Calculated properties

Formula; Space group; System; Functional; Average volume per atom [Å3/atom]
VGaCs4As4; I222, No. 23; biaxially strained by -1.2% in the (010) plane; PET-OMat-S (machine-learned potential); 37.0